Computed values

| formula | space group | system | method | remark | surface energy [J/m2] |
|---|---|---|---|---|---|
| Cr3GeN | P-421m | (210) surface | r2SCAN | - | 1.52 |
| BaLiN | Pnma | (100) surface | r2SCAN | - | 0.35 |
| Ba2Fe3O8Y | P4/mmm | (001) surface | r2SCAN | may be polar | 1.25 |
| Ag2MgSnTe4 | I-42m | (101) surface | r²SCAN+rVV10 | - | 0.41 |
| tolovkite (IrSSb) | - | (110) surface | r2SCAN | - | 1.62 |
| La3Au3Bi4 | I-43d | (211) surface | r2SCAN | may be polar | 0.85 |
| NiP2Th2 | P63/mmc | (20-23) surface, no spin | r2SCAN | - | 1.54 |
| Mg2Ni7 | C2/m | (13-1) surface | PBEsol | - | 2.12 |